ScZr$_4$Co$_5$(101) surface (P4/mmm), 9.2 Å thin film by PBEsol+DMFT -> largest persistent d-electron local moment in the paramagnet 0.802 μ_B, maximum instantaneous local moment of a d shell 1.570 μ_B, quasiparticle mass enhancement 1.942
MgCdHf$_2$Ti$_2$O$_{10}$ (Cm) by r²SCAN -> absorption edge at α = 10 μm⁻¹ 3.890 eV, R at 589 nm 13.57 %, real part of the complex refractive index at 589 nm 2.167, Im(ñ) at 589 nm 0.000, real part of the complex refractive index at 193 nm 2.481, Im(ñ) at 193 nm 0.927
Ti$_2$Sn$_3$S$_4$Se$_6$ (Cm), isolated sheet, layer count 2 by rVV10 (remark: doubtful) -> VBM depth below vacuum 5.99 eV
HfZrCN (P4mm), tin dopant on a zirconium site (Sn$_\text{Zr}$) (next to 2 C and 4 N), 1/12 substitution by optB88-vdW -> electronic density of states near the Fermi level (within about 0.4 eV) 0.237 states/eV per atom
HfNb2Si2, (100) film, about 10 Å thick (on the ordered crystal's own axes), with Ta for the outermost Nb by DFT-LDA -> electronic density of states near the Fermi level (within about 0.2 eV) 0.701 states/eV per atom
TaMoS$_4$ (Pmma), isolated sheet, layer count 2 by HISS+SOC -> electronic density of states near the Fermi level (within about 0.2 eV) 0.256 states/eV per atom
AgHg$_2$AlS$_4$(100) surface (I$\bar{4}$2m), 11.5 Å thin film by DFT-LDA (remark: doubtful: it includes the strain energy of another functional's geometry) -> surface energy σ 0.54 J m⁻²
Co$_2$ZnSn$_4$(10$\bar{1}$1) surface (R$\bar{3}$m), 7.2 Å thin film by MACE-MPA-0 (machine-learned potential) -> surface energy σ 0.83 J m⁻²
TaNb$_2$Mn$_3$(110) surface (P4/mmm), 6.4 Å thin film by GGA-PBEsol -> work function Φ 4.61 eV
Y$_2$MnSnO$_6$ (R3), neutral oxygen-site vacancy (V$_\text{O}$) (site 2 of 2), 40-site supercell by DD-r2SCANH -> calculated largest spacing between adjacent energy levels near the Fermi level 3.362 eV, calculated occupied-unoccupied gap 3.362 eV, total spin magnetic moment of the cell 20 μ_B, largest on-site spin moment 4.584 μ_B
Ba$_2$WO$_5$ (Pnma), copper dopant on a tungsten site (Cu$_\text{W}$), 1/4 substitution by GGA-PBEsol -> total spin magnetic moment of the cell 1 μ_B, largest on-site spin moment 0.362 μ_B
La$_3$Ir$_4$P$_4$ (Immm), gold dopant on an iridium site (Au$_\text{Ir}$) (4-fold site), 1/12 substitution by HSE -> substitutional energy 1.95 eV
Ti$_2$Os$_3$RuSi$_2$ (Pn$\bar{3}$m) by PET-OMAD-S (machine-learned potential) -> polycrystalline transverse sound velocity 3.189 km s⁻¹, Debye temperature from elastic constants 446.8 K
Cd5S3SeTe (Imm2), (100) surface, 6.4 Å film by r²SCAN -> E$_{vac}$ − E$_{CBM}$ 4.00 eV
ZnCd$_4$S$_3$Se$_2$ (Immm) by r²SCAN -> mean interatomic distance between zinc and its 6 nearest neighbouring atoms 2.639 Å
HgGa$_2$Se$_2$, (010) surface slab, ~9 Å thick ({11-20} of the parent hexagonal lattice) by TASK -> E$_{vac}$ − E$_{CBM}$ 3.55 eV